Q: What does DD-r2SCAN give for Co_Si in zinc-blende SiGe (#216) (ordered alloy, total magnetic moment 2 μB for q = -1 and 3 μB for q = -2)?
A: The double acceptor level (-/2-) above Ev is 0.64 eV and the double acceptor level (-/2-) below Ec is 0.46 eV.

Task: estimate the PBEsol + Boltzmann transport with a constant mean free path result for the La-Pd-Ga compound LaPdGa₆ (#123) (r2SCAN-relaxed structure) (remark: the same calculation in r2SCAN missed its lab check; so anisotropic that a polycrystal's value can lie far from the mean).
Answer: weak-field ordinary Hall coefficient at 295 K with the magnetic field along the a axis 7.28 ×10⁻¹⁰ m³/C, weak-field ordinary Hall constant at 295 K for a c-axis field (positive if hole-like) 1.29 ×10⁻¹⁰ m³/C and direction-averaged initial slope dρ_H/dB of the ordinary Hall resistivity at 295 K (negative if electron-like) 5.28 ×10⁻¹⁰ m³/C

Q: What does r2SCAN+rVV10 give for monoclinic (P21/c) Hf0.5Zr0.5O2 with Sb on 18.8% of the cation sites and compensating vacancies on 4.69% of the O sites (stress-free, one quasi-random Hf13Zr13Sb6O61 cell) (remark: not checked against measurements)?
A: The energy referenced to the polar Pca21 structure is 4.3 meV per formula unit.

Task: estimate the r2SCAN with half a core hole result for an O atom (of a hydroxyl; neighbours In at 2.06 Å (which has 4 O), In at 2.30 Å (5 O); H at 0.968 Å; 0.97 Å from the defect) at interstitial H (charge +1; as a hydroxyl; nearest metals In at 2.6 Å, In at 2.6 Å, Zn at 3.7 Å, Zn at 3.7 Å and Zn at 3.8 Å) in low-density a-InGaZnO₄ model with ρ = 4.75 g·cm⁻³ (convolved with a 1 eV broadening function, energies calibrated on the observed peak of ZnO) (remark: such values missed their lab check; a learned potential made the glass).
Answer: O K-edge absorption onset at a cross section of 0.25 Mb 532.46 eV, centroid energy of the O K-edge absorption spectrum between 528 and 548 eV 539.99 eV, X-ray absorption peak energy Ep (O K edge, 1st of 5 peaks) 536.4 eV, position of the 2nd of 5 oxygen K-edge absorption peaks 538.2 eV, O K-edge absorption peak energy (3rd of 5 peaks) 540.3 eV and E_peak (O K-edge XAS, peak 4 of 5) 543.3 eV

Task: estimate the HISS + transition-state theory with r2SCAN prefactors result for an O vacancy in amorphous In-Ga oxide (In:Ga = 1:2) (180-atom sample no. 3) (remark: a learned potential made the glass; not checked against measurements; the highest saddle's energy is only estimated).
Answer: activation energy of the defect diffusion coefficient, charge +2, 100–400 °C 1.07 eV and lg(D0 / cm² s⁻¹), charge state +2, Arrhenius fit over 100–400 °C -1.0

Task: estimate the DFT (r2SCAN) result for ZnO (P63mc) with Zr on 1.39% of the Zn sites (5.9×10²⁰ cm⁻³) (periodic array of neutral dopants, at the undoped r2SCAN lattice, no spin-orbit coupling) (remark: not checked against measurements).
Answer: rigid-band EF − E_CBM of the pure host at equal electron concentration 1.216 eV and density of states at the Fermi energy for a rigid-band model of the pristine host with equal electron density 2e+21 per eV per cm³

Q: What does DFT (r2SCAN) give for Lu-substituted m-phase HfO₂ (P21/c) with a Lu cation fraction of 12.5% and a compensating O-vacancy fraction of 3.12% (zero stress, one Hf₂₈Lu₄O₆₂ special quasirandom structure (SQS)) (remark: not checked against measurements)?
A: The energy referenced to the polar Pca21 structure is -43.6 meV per formula unit.

Q: What does r2SCAN + T-matrix and Boltzmann transport give for S_O in zincite (zinc oxide) (uncharged defects at 1E20/cm3, 300 K, relaxation-time approx.) (remark: this method missed its lab check)?
A: The phonon frequency at 50% cumulative lattice thermal conductivity is 2.0 THz and the phonon mean free path at 50% cumulative thermal conductivity is 120 nm.